DFT results

## Ba3GaAlSn2 (space group Imm2)
BEEF-vdW results
theoretical band gap: 0.0 eV

## Mo3TaC2N2 (space group R-3m)
PET-OMat-S (machine-learned potential) results
formation energy: -0.2 eV per atom

## C10H6Tl2F4N4 (space group C2/m), at 3 GPa
r2SCAN+D3(BJ) results
lowest optical phonon at the zone centre (negative if imaginary): 15.80 cm⁻¹

## SrCu2O2 (space group I4_1/amd), +2.25% [110] uniaxial strain
GLLB-SC results
mean electron effective mass: 1.05 electron masses

## Y4CNS2 (space group P2/m), (001) in-plane biaxial strain of +1.6%
HSE03 results
volume: 19 Å³ per atom

## MgIn2SnO6 (space group P-3m1)
GW (G0W0 from HSE06) results
onset of strong absorption (10 per μm): 3.685 eV
reflectance at 589 nm: 12.80 %
refractive index at 589 nm: 2.114
extinction coefficient at 589 nm: 0.009
refractive index at 193 nm: 1.954
extinction coefficient at 193 nm: 0.536

## Au3Ag7 (space group C2/m)
r2SCAN meta-GGA results
elastic Debye temperature: 200.1 K

## Sn6TeSe (space group Pmm2), +0.8% biaxial strain in the (010) plane
GGA-PBEsol results
volume: 28 Å³ per atom

## Ti3O (space group R32), keeping the Zr3O lattice
GGA-PBEsol results
theoretical band gap: 0.0 eV

## Ga4In3P5As2 (space group R3m)
HSE06 hybrid DFT results
theoretical smallest direct gap: 1.010 eV

## MgZnS2 (space group Cc)
GGA-PBEsol results
energy relative to the Cm order: 0.069 meV/atom

## Y6Co4AgAu (space group I4/mmm)
HSE06 hybrid DFT results
net magnetic moment: 0.3 μB per atom

## K2YBiS4 (space group P2/m)
r2SCAN meta-GGA results
lattice constant a: 7.110 Å
lattice constant b: 4.081 Å
lattice constant c: 7.696 Å
density: 3.937 g/cm³
mean distance to the nearest neighbour: 2.887 Å
β of the conventional cell: 107.7 °

## LaSH (space group P-6m2), at a pressure of 6 GPa
WC results
hole mass (harmonic mean over directions): 0.407 m_e

## kesterite-type Cu2ZnGeTe4, +1.5% [001] uniaxial strain
PET-OMAD-S (machine-learned potential) results
energy relative to the unstrained cell: 0.732 meV/atom
uniaxial stress, positive in tension: 0.592 GPa

## Ga2Al3O8 (space group C2/m), -0.5% uniaxial strain along [100]
GGA-PBEsol results
volume: 10 Å³ per atom

## CrSn12 (space group Im-3)
GGA-PBEsol results
density of states within about 0.4 eV of the Fermi level: 0.556 states/eV per atom
spin polarisation near the Fermi level: 2.95 %
shear modulus (Hill average): 9.78 GPa
Young's modulus (Hill average): 27.68 GPa
elastic constant C11: 71.55 GPa
elastic constant C12: 44.99 GPa

## AuCu2Al (space group P4/mmm)
AM05 results
density of states within about 0.2 eV of the Fermi level: 0.302 states/eV per atom
mean Fermi velocity: 10.46 10⁵ m/s

## BaCaRuAlO6 (space group F-43m)
SevenNet-l3i5 (machine-learned potential) results
remark: not the ground state
formation energy: -2.2 eV per atom

## Pd7AuAl8 (space group Cm)
SG4 results
volume: 15 Å³ per atom

## monoclinic tungstic oxide (space group P2_1/c), +4.5% shear deformation between [010] and [001]
MACE-MPA-0 (machine-learned potential) results
energy relative to the unstrained cell: 4.492 meV/atom
shear stress: 2.358 GPa

## Ti4CoCu (space group P4/mmm)
MACE-MPA-0 (machine-learned potential) results
remark: without LO-TO splitting
highest zone-center phonon frequency: 296 cm⁻¹

## TiNiCo6 (space group P4/mmm), P4/mmm order with 33% unlike pairs
EAM (force field) results
volume: 12 Å³ per atom

## Ga2AlN3 (space group P3m1), +2% biaxial strain in the (0001) plane, other dimensions held
PET-OMat-S (machine-learned potential) results
energy relative to the unstrained cell: 12.29 meV/atom
mean in-plane stress, positive in tension: 8.340 GPa